First-principles data

With r2SCAN, we obtain for Ce3Mg2Pt3Ga [#38] an electrons per atom (filled shells, Ce 5d) of 2.4, a band centre from the Fermi level (filled shells, Ce 5d) of -2.54 eV, an electrons per atom (filled shells, Ce 4f) of 1.2, a band centre from the Fermi level (filled shells, Ce 4f) of -0.33 eV, an electrons per atom (filled shells, Pt 5d) of 9.0 and a band centre from the Fermi level (filled shells, Pt 5d) of -3.58 eV.
With r2SCAN+U, we obtain for Ba3TiMo2O9 [#5] an elastic constant (C44) of 99.8 GPa, an elastic constant (C55) of 106 GPa, an elastic constant (C66) of 97.7 GPa, an elastic constant (C15) of 11.9 GPa, an elastic constant (C25) of -3.2 GPa and an elastic constant (C35) of 4.5 GPa.
With r2SCAN, we obtain for La2GeSi3 [#25] a states at the Fermi level of 0.60 per eV per atom.
With r2SCAN, we obtain for LaMgRh [Pnma] a states at the Fermi level per eV per atom of its element (La 5d) of 0.72, a states at the Fermi level per eV per atom of its element (La 4f) of 0.077 and a states at the Fermi level per eV per atom of its element (Rh 4d) of 0.23.